Simulation summary

| crystal | symmetry | functional | result |
|---|---|---|---|
| tetragonal magnesium hafnium zirconium nitride (MgHf₂ZrN₄) | I4/mmm | r2SCAN | elastic shear modulus 184 GPa; tensile modulus 443 GPa |
| wurtzite beryllium selenide | - | r2SCAN | elastic shear modulus 56 GPa; tensile modulus 136 GPa |
| orthorhombic SrPd intermetallic | Cmcm | r2SCAN | elastic shear modulus 21 GPa; tensile modulus 54 GPa |
| rhombohedral ScAlCO | R-3m | r2SCAN | elastic shear modulus 130 GPa; tensile modulus 316 GPa |
| orthorhombic TbBS₃ | Pna2₁ | r2SCAN | elastic shear modulus 31 GPa; tensile modulus 80 GPa |
| trigonal Ac₂O₃ (actinium oxide) | P-3m1 | r2SCAN | elastic shear modulus 40 GPa; tensile modulus 107 GPa |
| MoB2P4 | R3m | r2SCAN | elastic shear modulus 130 GPa; tensile modulus 308 GPa |
| unstrained W–10Re | - | PBE in a virtual crystal | modulus of rigidity 153 GPa; shear elastic constant C′ 159 GPa; Peierls stress 1.38 GPa |
| tetragonal hafnium gallium antimonide (HfGaSb) | P4/nmm | r2SCAN | elastic shear modulus 44 GPa; tensile modulus 115 GPa |
| IrB3S3 | Cmc21 | r2SCAN | elastic shear modulus 139 GPa; tensile modulus 327 GPa |
| orthorhombic AcB₄O₆N | Pmn2₁ | r2SCAN | elastic shear modulus 135 GPa; tensile modulus 325 GPa |
| cubic InBr (indium(I) bromide) | Fm-3m | r2SCAN | elastic shear modulus 5 GPa; tensile modulus 14 GPa |